DFT results

## TiNb2Ru4Al (R-3m), Hg substituting for Al, 1 in 4
r²SCAN results
a-axis length: 4.390 angstrom
lattice parameter c: 21.58 angstrom
average distance from the impurity site to the 8 nearest atoms: 2.774 angstrom
relative change in mean atomic volume: 1.292 %

## orthorhombic GeSi6C (Amm2)
r²SCAN results
a-axis length: 3.668 angstrom
unit cell dimension b: 7.400 angstrom
lattice parameter c: 10.44 angstrom